According to PET-MAD-S 1.6 (machine-learned potential), monoclinic Ag5CuSn2 in Pm (remark: without LO-TO splitting) has a highest-frequency Γ mode without LO–TO splitting of 162 1/cm.